NaAgGa2Te4 [I-4], under biaxial strain of -2.25% in the (001) plane / WC / energy relative to the unstrained cell 3.145 meV/atom / mean in-plane stress, positive in tension -0.721 GPa
ScSnSbTe4 [R3m], -1% [0001] uniaxial strain / rVV10 / energy relative to the unstrained cell 0.449 meV/atom / uniaxial stress, positive in tension -0.452 GPa
MoO3 (molybdic anhydride) [P6_3], under biaxial strain of +1.2% in the (10-10) plane / r²SCAN / energy relative to the unstrained cell 2.006 meV/atom / mean in-plane stress, positive in tension 2.147 GPa
beta-gallium sesquioxide, (001) in-plane biaxial strain of -4.5%, no out-of-plane cell relaxation / GFN1-xTB (tight binding) / energy relative to the unstrained cell 44.84 meV/atom / mean in-plane stress, positive in tension -15.68 GPa